Computed values

Compound & Case & Method & Result \\
\hline
Ge(001)-(2×1) with no spectator adsorbates around the reaction site & reaction C2H5* → H* + C2H4(g) (β-hydride elimination; the group's β H atom goes to a surface Ge atom that is two bonds from its site) at the two atoms of one dimer (Ge-C2H5 and Ge-H), 2.56 nm² cell & r2SCAN+rVV10 & transition-state interatomic distance of the H–Ge bond made in the reaction 1.61 Å; TS bond length of the C–H bond that is cleaved 1.94 Å; R(Ge-C) in the transition-state geometry, shorter of the two bonds broken 2.31 Å; R(Ge-C) in the transition-state geometry, longer of the two bonds broken 3.22 Å; lower limit of the transition-state imaginary frequency 466 cm-1 \\
Ge-terminated Si(001)-(2×1), clean apart from the reaction site, with Ge as the top atomic layer & reaction SiH3* → SiH2* + H* (decomposition of an adsorbed fragment; the group's H moves to a surface Ge atom that is three or more bonds from its site, and its Si atom bonds to a surface Ge atom that is two bonds from its site) at the two atoms of one dimer (Ge-SiH3 and Ge-H), 2.36 nm² cell & r2SCAN+rVV10 & transition-state interatomic distance of the H–Ge bond made in the reaction 1.69 Å; transition-state interatomic distance of the Si–Ge bond made in the reaction 3.08 Å; TS bond length of the Si–H bond that is cleaved 2.16 Å; lower limit of the transition-state imaginary frequency 408 cm-1 \\